Q: What does DFT-HSE06 give for a (130)-oriented Fe5CaO7 surface in Cmcm (outermost layer CaO (out of CaO3), subsurface 2 O, 2 Fe, 2 O (out of CaO3), 2 Fe, 2 O, 2 Fe, 2 O, 2 Fe, CaO3, 2 Fe, 2 O, 2 O, 2 Fe, CaO3 and 2 Fe, from the bulk band edges)?
A: The ionisation energy is 4.21 eV.

Task: estimate the r²SCAN+rVV10 result for the (110) surface of PbPo in Fm-3m (ending in PbPo over PbPo).
Answer: outward shift δz of outer Pb atoms with respect to mid-slab -0.22 angstrom and outward shift δz of outer Po atoms with respect to mid-slab 0.22 angstrom

Q: What does r²SCAN+rVV10 with HSE06 band edges give for a Li-for-Mg substitution (Li(Mg)) in SnGa2MgAs4 in I-42m (in the growth that favours it most)?
A: The formation energy (charge 0, Fermi level at VBM) is 0.97 eV and the formation energy (charge -1, Fermi level at VBM) is 1.00 eV.

Q: What does DFT-r2SCAN give for the (001) surface of Mg7In in I4/mmm (ending in MgIn over 2 Mg)?
A: The vacuum work function is 3.91 eV.